{"formula": "NbHf₃CN₃", "sg": "Amm2", "case": "under biaxial strain of -0.5% in the (001) plane", "xc": "PET-OMAD-S (machine-learned potential)", "volume [Å³ per atom]": 11.3}
{"formula": "strontium cobalt oxide (Sr₂Co₂O₅)", "sg": "P4/mmm", "xc": "r²SCAN", "reflectivity at 589 nm [%]": 29.53, "refractive index at a wavelength of 589 nm": 1.606, "extinction coefficient κ (λ = 589 nm)": 1.525, "refractive index at a wavelength of 193 nm": 1.593, "extinction coefficient κ (λ = 193 nm)": 0.594}
{"formula": "lead cadmium tin telluride (Pb₂CdSnTe₄)", "sg": "R3m", "xc": "r²SCAN", "calculated smallest direct gap [eV]": 0.857}
{"formula": "silver titanium bromide (Ag₂TiBr₆)", "sg": "R3̄", "xc": "HSE12", "calculated energy band gap [eV]": 2.42}
{"formula": "GeSSe", "sg": "I212121", "xc": "r²SCAN", "enthalpy of formation [eV atom⁻¹]": -0.36}
{"formula": "PdCuSn₄ intermetallic", "sg": "P4/mmm", "case": "-0.75% strain applied along the [001] axis", "xc": "r2SCAN+SOC", "volume [Å³ per atom]": 22.3}
{"formula": "WCo₄Al₃ intermetallic", "sg": "I4/mmm", "xc": "r²SCAN", "volume [Å³ per atom]": 12.0}
{"formula": "francium potassium gold antimonide (FrK₂Au₃Sb₂)", "sg": "R3̄m", "xc": "r²SCAN", "crystallographic density Dx [g/cm3]": 7.175, "mean NN distance [Å]": 3.054, "unit cell dimension a [Å]": 6.448, "lattice constant c [Å]": 21.90, "average of the 2 shortest interatomic distances from the Au site [Å]": 2.668}